According to r2SCAN meta-GGA, Ca2Au9Sn [R-3m] has a volume of 20.8 Å³/atom.